[GGA-PBE] ordered Sc0.6Al0.4N (Immm), (001) face, 22.8 Å thick film: calculated Eg^dir = 0.515 eV
[PBE0@PBE] ordered MgSe0.4Te0.6 (C2/m), (100) face, 9.2 Å thick film: calculated Eg^dir = 3.018 eV